* LuBiSe3 (R3m): r2SCAN+rVV10 shortest Lu–Se bond length 2.72 Å, shortest Bi–Se bond length 2.82 Å
* trigonal Li3ScAs2 (P-3m1): r²SCAN shortest Li–As bond length 2.48 Å, dNN(Li–Li) 2.59 Å, shortest Sc–As bond length 2.84 Å
* orthorhombic CaAuIn2 (Cmcm): r²SCAN shortest Au–In bond length 2.83 Å, shortest Ca–Au bond length 3.11 Å
* monoclinic Zn5Ga2Al4 (C2/m): r²SCAN shortest Zn–Al bond length 2.61 Å, shortest Zn–Ga bond length 2.62 Å, dNN(Zn–Zn) 2.63 Å, dNN(Al–Al) 2.65 Å
* monoclinic Sr2In3PaSe6 (C2/m): r2SCAN+rVV10 shortest Pa–Se bond length 2.77 Å, shortest Sr–Se bond length 3.08 Å, shortest In–Se bond length 3.14 Å
* orthorhombic ScRuRhIn (Pmmm): r²SCAN shortest Rh–In bond length 2.76 Å, shortest Sc–Ru bond length 2.76 Å
* monoclinic KLi2UBr6 (C2/c): r2SCAN+U shortest Li–Br bond length 2.50 Å, shortest U–Br bond length 2.90 Å, shortest K–Br bond length 3.19 Å
* Na4InPu3S8 (R-3m): r²SCAN shortest In–S bond length 2.70 Å, shortest Pu–S bond length 2.79 Å, shortest Na–S bond length 2.91 Å
* orthorhombic ScPSe (Pnma): r²SCAN dNN(P–P) 2.31 Å, shortest Sc–Se bond length 2.76 Å
* Cu2Mn2O7 (Fdd2): r2SCAN+U shortest Mn–O bond length 1.64 Å, shortest Cu–O bond length 1.91 Å
* triclinic C17H20F2N4O3S (P1): r2SCAN+rVV10 shortest C–O bond length 1.43 Å, shortest O–S bond length 1.43 Å
* monoclinic BaMnVF7 (C2/c): r2SCAN+U shortest V–F bond length 1.92 Å, shortest Mn–F bond length 2.03 Å, shortest Ba–F bond length 2.63 Å
* monoclinic Li5PtO5 (C2/m): r²SCAN shortest Li–O bond length 1.93 Å, shortest Pt–O bond length 1.93 Å
* BaNbV2O8 (P-3m1): r2SCAN+U shortest V–O bond length 1.65 Å, shortest Nb–O bond length 1.99 Å, shortest Ba–O bond length 2.85 Å
* Pd15AlSn4 (P4/mmm): r²SCAN shortest Pd–Al bond length 2.72 Å, dNN(Pd–Pd) 2.72 Å, shortest Pd–Sn bond length 2.82 Å
* tetragonal Y5Cu4In (P4/mmm): r²SCAN shortest Y–Cu bond length 3.00 Å, shortest Y–In bond length 3.27 Å
* monoclinic MnFe2Te3 (P2_1/m): r2SCAN+rVV10 dNN(Fe–Fe) 2.52 Å, shortest Fe–Te bond length 2.62 Å, shortest Mn–Te bond length 2.69 Å
* cubic ScRuIrSn (F-43m): r²SCAN shortest Ru–Sn bond length 2.76 Å, shortest Sc–Ir bond length 2.76 Å, shortest Sc–Ru bond length 2.76 Å
* hexagonal YbIF (P-62m): r2SCAN+rVV10 shortest Yb–F bond length 2.17 Å, shortest Yb–I bond length 3.02 Å
* monoclinic La4IrPt2 (C2/m): r²SCAN shortest La–Pt bond length 2.91 Å, shortest La–Ir bond length 2.94 Å
* orthorhombic NbMoPd4 (Pmmm): r²SCAN dNN(Pd–Pd) 2.71 Å, shortest Mo–Pd bond length 2.75 Å, dNN(Nb–Nb) 2.78 Å
* Cs4AgCd3F12 (I4/mmm): r²SCAN shortest Ag–F bond length 2.10 Å, shortest Cd–F bond length 2.20 Å, shortest Cs–F bond length 3.15 Å
* BaSrAs2 (Cm): r2SCAN+rVV10 dNN(As–As) 2.50 Å, shortest Ba–As bond length 3.15 Å, shortest Sr–As bond length 3.15 Å
* monoclinic Mg3FeAl8Si10O36 (C2): r2SCAN+U shortest Si–O bond length 1.58 Å, shortest Al–O bond length 1.71 Å, shortest Mg–O bond length 2.09 Å, shortest Fe–O bond length 2.14 Å
* trigonal Rb2NpF6 (P-31m): r2SCAN+U shortest Np–F bond length 2.18 Å, shortest Rb–F bond length 2.80 Å
* Cr(PO4)F (P-1): r2SCAN+U shortest P–O bond length 1.52 Å, shortest Cr–O bond length 1.86 Å, shortest Cr–F bond length 1.91 Å
* orthorhombic YMgZn10 (Pmmm): r²SCAN dNN(Zn–Zn) 2.50 Å, shortest Mg–Zn bond length 2.85 Å, shortest Y–Zn bond length 3.07 Å
* hexagonal CaYPd6 (P-6m2): r²SCAN dNN(Pd–Pd) 2.83 Å, shortest Ca–Pd bond length 2.91 Å, shortest Y–Pd bond length 2.91 Å
* triclinic FeSb4O12 (P1): r2SCAN+U shortest Sb–O bond length 1.91 Å, shortest Fe–O bond length 1.95 Å
* monoclinic Fe3Al8 (C2/c): r²SCAN shortest Fe–Al bond length 2.34 Å
* Y3ZnGa2 (P4/mmm): r²SCAN shortest Y–Ga bond length 3.07 Å, shortest Y–Zn bond length 3.07 Å
* cubic Rb2NaZrCl6 (Fm-3m): r2SCAN+rVV10 shortest Zr–Cl bond length 2.53 Å, shortest Na–Cl bond length 2.66 Å, shortest Rb–Cl bond length 3.67 Å